We ran r²SCAN on Mg8Zn9Al3 [Im-3] and found that its enthalpy of formation is -0.13 eV atom⁻¹.

When Y3GaO6 [#36] is calculated with HSE, the enthalpy of formation is -3.30 eV atom⁻¹.

When YHf2NbC2N2 [#166] is calculated with r²SCAN, the enthalpy of formation is -1.45 eV atom⁻¹.

When Mn3MoN4 [Pmn21] is calculated with HSE, the enthalpy of formation is -0.50 eV atom⁻¹.

We ran r2SCAN+rVV10 on KNa3Ga4Te8 [#3] and found that its enthalpy of formation is -0.71 eV atom⁻¹.

We ran PBE0 on CaAlBO4 [Pnma] and found that its enthalpy of formation is -3.00 eV atom⁻¹.

We ran r2SCAN+rVV10 on NaZn3InTe5 [P213] and found that its enthalpy of formation is -0.58 eV atom⁻¹.

We ran r²SCAN on Bi2Sb3As3O12 [#2] and found that its enthalpy of formation is -1.35 eV atom⁻¹.

We ran r²SCAN on CaTa2O6 [P-31m] and found that its enthalpy of formation is -3.25 eV atom⁻¹.

When Sr8Ca7CrO16 [P-1] is calculated with r²SCAN, the enthalpy of formation is -2.93 eV atom⁻¹.

We ran r2SCAN+rVV10 on LiPd2Al [I4/mmm] and found that its enthalpy of formation is -0.79 eV atom⁻¹.

When Sc3Ni7B2 [#166] is calculated with r²SCAN, the enthalpy of formation is -0.54 eV atom⁻¹.

We ran HSE on Ga23ReB8N32 [#1] and found that its enthalpy of formation is -0.48 eV atom⁻¹.

We ran r2SCAN+rVV10 on Mg4P2IBr [#82] and found that its enthalpy of formation is -0.88 eV atom⁻¹.

We ran r²SCAN on Sc3CrC3 [Cmcm] and found that its enthalpy of formation is -0.53 eV atom⁻¹.

When AgGa7Se8 [#164] is calculated with r2SCAN+rVV10, the enthalpy of formation is -0.53 eV atom⁻¹.